Calculated properties

| compound | system | functional | remark | mass-weighted displacement ΔQ between the charge states (+5/+4) [amu^½ Å] | largest displacement of an atom between the charge states (+5/+4) [Å] |
|---|---|---|---|---|---|
| baddeleyite-type hafnia | O-site Te (Te_O), on the O site with 4 Hf neighbours at a mean 2.20 Å, net spin 1 μB at charge +5 and 0 μB at charge +4, in a metastable form at charge +5 | HISS | it has rearranged away from the named sites; one charge is never the lowest (negative U); an unsure charge correction | 3.68 | 0.21 |